First-principles data

bare Mo(110) versus amorphous TiO2 with 4.1 OH per nm², initial uptake of bis(ethylbenzene)molybdenum with no inhibitor, precursor at 10 Pa
functional: transition-state theory on optB88-vdW//r2SCAN+rVV10 (no better than guessing on published processes)
remark: r2SCAN+rVV10 missed its lab check on sticking probabilities; first steps on ideal surfaces, not a film's selectivity; one patch of a glass that a learned potential made; the limits are for a further step that takes 1 s or no time; this approach missed its lab check on selectivity; uptake on Mo(110) may be too high; uptake on TiO2 may be too low
lower limit of log10 of the uptake rate on Mo(110) over that on TiO2 (250 °C): 0.0
lower limit of log10 of the uptake rate on Mo(110) over that on TiO2 (350 °C): 0.0
upper limit of log10 of the uptake rate on Mo(110) over that on TiO2 (250 °C): 4.6
upper limit of log10 of the uptake rate on Mo(110) over that on TiO2 (350 °C): 7.0